Calculations on a neutral yttrium vacancy in Na2YScSe4 (P2/m, monoclinic) (32-atom cell, from the pure elements) with LDA (remark: doubtful: it includes the strain energy of another functional's geometry) yield an E_form of 8.5 eV.